Calculated properties

r2SCAN+rVV10 run on α-cristobalite SiO2(101) with 4.9 single silanols per nm², band of the Si-O stretch of OH bonded to Si (mixed with the motion of the slab's own bonds; one mode per cell) at the reacting site before the step O-SiH3* + H2O → O-SiH2(OH)* + H2 (earlier: SiH3(NiPr2) binds at O-H and loses NiPr2 as HNiPr2), 1.6 nm² cell finished: average length of the bonds undergoing the stretching vibration = 1.627 Å, Cartesian interatomic force constant along the bond = 26.7 eV/Å², weight of the assigned motion in the band = 51 %
r2SCAN+rVV10 run on 2×1 Si(001) surface (clean except at the reaction site), band of the Si-H stretch of SiH bonded to Ge and two Si (one mode per cell) at the reacting site after the step SiH2* → SiH* + H* (bridging neighbouring atoms of two dimers in one row (Si and Ge)), in-plane cell area of 2.4 nm² (remark: the product may have lower forms) finished: average length of the bonds undergoing the stretching vibration = 1.504 Å, Cartesian interatomic force constant along the bond = 15.3 eV/Å²
GGA-PBEsol run on (1-102)-oriented α-Al2O3 with a hydroxylated surface (4.1 terminal and 4.1 bridging OH sites/nm²), band of the O-H stretch of OH bonded to Al (5 modes per cell), in-plane cell area of 1.2 nm² finished: average length of the bonds undergoing the stretching vibration = 0.969 Å
r2SCAN+rVV10 run on β-Si3N4(0001) with 6.0 NH2 and 6.0 NH per nm², band of the symmetric N-H stretch of hydrogen-bonded NH2 bonded to Si (the higher in wavenumber of 2 such; 2 modes per cell) at the reacting site after the step N-MoF5* + N2H4 → N-MoF4(NHNH2)* + HF (earlier: MoF6 binds at N-H and loses F as HF; one surface proton had also moved), 1.5 nm² cell (remark: the product may have lower forms) finished: average length of the bonds undergoing the stretching vibration = 1.011 Å, Cartesian interatomic force constant along the bond = 41.9 eV/Å², H···F H-bond distance = 2.11 Å